Q: What does DFT-PBEsol give for the cubic Rb2NaRuF6 (1 1 0) surface (Fm-3m, #225) (12.0 Å thick film)?
A: The surface energy σ is 0.4 J m-2.